Computed values

Crystal  Symmetry  System  Functional  E_form [eV]
SrPdF₆  #148  neutral interstitial Sr (Srᵢ), 32-atom cell, from the pure elements  GGA-PBEsol  -6.38
Hf2Ta2C3N  Pmmm  neutral N-on-C antisite (next to 2 Hf and 4 Ta), 32-atom cell, from the pure elements  GGA-PBEsol  -0.87